Simulation summary

With DFT (PBEsol), we obtain for In-site As in InTe (indium telluride) (No. 225) (with 3.7% arsenic) a unit-cell parameter a of 6.155 Å, an average of the 6 shortest interatomic distances from the doping site of 2.959 Å and a ΔV/V (per-atom volumes) of -0.101 %.
With r2SCANh, we obtain for Ca₄GeTe₅ (No. 79) a calculated E_gap of 2.64 eV.